Ga2SeS2 [Cmc21]; r2SCAN+rVV10; average volume per atom 21.2 Å³ per atom
Zr3SnO8 [P-4m2]; r2SCAN; average volume per atom 14.2 Å³ per atom
Rb3BaSrTaO6 [C2]; r2SCAN; average volume per atom 18.2 Å³ per atom
ZnAl2SiN4 [Pmc21]; r2SCAN; average volume per atom 10.3 Å³ per atom
BaBeO2 [Cmce]; HSEsol; average volume per atom 12.6 Å³ per atom
Cu4GeS4 [P21/c]; r2SCAN; average volume per atom 17.4 Å³ per atom
InZr2N2 [P4/nmm]; r2SCAN; average volume per atom 15.4 Å³ per atom
BaIr2B2 [I4/mmm]; r2SCAN; average volume per atom 17.8 Å³ per atom
Fe8Sb2O15 [R32]; r2SCAN+U; average volume per atom 12.5 Å³ per atom
CaNi2O4 [Pbcm]; HSE06; average volume per atom 10.0 Å³ per atom
Ta2Te3Se [Cm]; r2SCAN+D4; average volume per atom 25.9 Å³ per atom
InGa7N8 [Cm]; r2SCAN+rVV10; average volume per atom 11.8 Å³ per atom
Tl8W3O13 [P2]; r2SCAN; average volume per atom 19.6 Å³ per atom
CaBiZnVO6 [Ama2]; r2SCAN; average volume per atom 14.7 Å³ per atom
Ni3SbAs [Pnma]; r2SCAN; average volume per atom 14.2 Å³ per atom
Pd4AsSe7 [P21]; r2SCAN; average volume per atom 20.9 Å³ per atom
Ni2PtIn2Ga4 [P-3m1]; r2SCAN; average volume per atom 17.1 Å³ per atom
Ba3Ta4O12 [P4/mmm]; r2SCAN; average volume per atom 13.9 Å³ per atom
ScSb3Se6 [P21/c]; r2SCAN+rVV10; average volume per atom 27.5 Å³ per atom
Zn2InNbN4 [I-42m]; r2SCAN+rVV10; average volume per atom 13.1 Å³ per atom
KNbTeO6 [Ima2]; r2SCAN; average volume per atom 15.2 Å³ per atom
Ca4Bi2Se [Fd-3m]; r2SCAN; average volume per atom 38.8 Å³ per atom
pyrochlore neodymium iridate; r2SCANh; average volume per atom 12.7 Å³ per atom
Ca7Cu16PdO32 [P2]; r2SCAN+U; average volume per atom 10.8 Å³ per atom